Calculated properties

PBE run on YIn2N3 [Immm], +1.6% biaxial strain in the (001) plane finished: energy difference ΔE with respect to the unstrained lattice = 6.584 meV atom⁻¹, average of the two in-plane principal stresses (tension taken as positive) = 5.114 GPa
LDA run on SnSeS, 2D slab finished: unit cell dimension a = 3.699 Å, unit-cell edge length b = 6.386 Å, mean nearest-neighbour distance = 2.600 Å, vertical height h between the lowest and highest atoms = 3.217 Å, shortest Se–neighbor distance in the first coordination shell = 2.670 Å, maximum first-shell Se–neighbour separation r_max = 2.672 Å
r²SCAN run on boron arsenide (BAs), 2D slab (remark: without LO-TO splitting) finished: highest phonon wavenumber at q = 0 (without LO–TO splitting) = 841 cm⁻¹
MACE-MPA-0 (machine-learned potential) run on K2NaCl3 [P-3m1, trigonal], (0001) in-plane biaxial strain of +0.75% finished: atomic volume = 29.6 Å^3/atom
PBEsol run on InGa3Se3S [P3m1], -1% biaxial strain in the (0001) plane finished: CBM effective mass = 0.12 mₑ
revPBE+D3 run on Hg2STe [P3m1, trigonal] (remark: without LO-TO splitting) finished: highest phonon wavenumber at q = 0 (without LO–TO splitting) = 240 cm⁻¹
PBEsol run on TiWSi4 [F222, orthorhombic], (001) in-plane biaxial strain of +0.8% finished: atomic volume = 13.7 Å^3/atom
GW (G₀W₀@PBE) run on wurtzite aluminum nitride, under uniaxial strain of -0.75% in the [11-20] direction finished: calculated direct gap Eg,dir = 5.559 eV; vs observed: unstrained AlN (wurtzite, P63mc): band gap = 6.2 eV (298 K)